Computed values

* ordered Ta0.2Nb0.8C [No. 166], +4.5% biaxial strain in the (0001) plane: PET-OMAD-S (machine-learned potential) volume 11.5 Å3/atom
* ordered Ge0.3Si0.7 [No. 8], +1% biaxial strain in the (100) plane: GGA-PBE theoretical bandgap energy 0.47 eV; vs observed: Ge0.3Si0.7 (alloy, amorphous): optical gap 1.5 eV (film, hydrogenated (a-Si1-xGex:H))
* ordered Al0.5Ga0.5VSe4 [No. 5], +1.5% biaxial strain in the (001) plane: PBE0+D3(BJ)-ATM (remark: doubtful: it includes the strain energy of another functional's geometry) strain energy E_s 1.775 meV/atom
* Ta2O5 [Cmmm], +2.4% uniaxial strain along [010], other dimensions held: GGA-PBEsol strain energy E_s 8.984 meV/atom, uniaxial stress σ (positive in tension) 8.721 GPa
* NbIr2RuO8 [No. 44], +4.5% shear strain between [100] and [010]: r²SCAN theoretical bandgap energy 0.00 eV
* skutterudite NiSb3: PET-OMat-S (machine-learned potential) formation energy -0.14 eV atom⁻¹
* ordered In0.5Ga0.5P0.5As0.5 [No. 160], +1.5% biaxial strain in the (0001) plane: MACE-MPA-0 (machine-learned potential) volume 25.8 Å3/atom
* Fe7Co [Im-3m], +1.2% biaxial strain in the (001) plane: EAM (force field) volume 11.7 Å3/atom
* ordered In0.25Ga0.25Al0.5N [No. 8]: GGA-PBEsol (remark: without LO-TO splitting) ω_max(Γ) 710 cm⁻¹
* ordered Ca0.5Sr0.5ZrO3 [No. 123]: GGA-PBEsol formation energy -3.25 eV atom⁻¹
* YCaNa3Se4 [No. 215]: PET-OMat-S (machine-learned potential) bulk modulus B 34 GPa
* TiSiC2 [No. 156], -0.8% uniaxial strain along [1-100]: GGA-PBE mean strain normal to the load axis 0.199 %